B27 titanium monosilicide, (001) slab, 9.9 Å film
functional: RPBE
remark: doubtful: it includes the strain energy of another functional's geometry
surface energy: 2.19 J/m²